First-principles data

| formula | space group | case | method | remark | lowest zone-center optical phonon frequency (negative if imaginary) [cm^-1] |
|---|---|---|---|---|---|
| Ga2AlBAs4 | P3m1 | - | PET-OMAD-S (machine-learned potential) | - | 47.65 |
| PtCuAl₂ | P4/mmm | - | SevenNet-0 (machine-learned potential) | - | 66.93 |
| L10 AuAg | - | -1.5% uniaxial strain along [100] | PBE | - | 85.75 |
| ordered Sn₀.₅Si₀.₅C | P3m1 | - | SevenNet-l3i5 (machine-learned potential) | - | 86.95 |
| TaMoC2 | P-3m1 | - | PBE | - | 138.8 |
| CuPt-ordered InGaAs2 | R3m | +2% biaxial strain in the (0001) plane, other dimensions held | PBEsol | - | 49.20 |
| Mo₂SSe₂Te | P3m1 | +1.6% biaxial strain in the (0001) plane, other dimensions held | PBE+D3(BJ) | - | 30.13 |
| ordered W₀.₅Mo₀.₅ | Cmmm | - | LDA | - | 144.1 |
| ordered W₀.₂₅Mo₀.₇₅S₂ | Imm2 | - | GFN1-xTB (tight binding) | doubtful: it relaxed to a cell whose proportions differ from the given one's by over 8% | 21.62 |
| Zr₂N₂O | P2₁/m | -1.5% biaxial strain in the (001) plane | PBE | - | -83.06 |
| γ-InSe | - | - | PBE+D3(BJ) | - | 38.42 |
| zinc-blende HgTe | - | +2.4% uniaxial strain along [001] | PBE+D3(BJ) | - | 107.2 |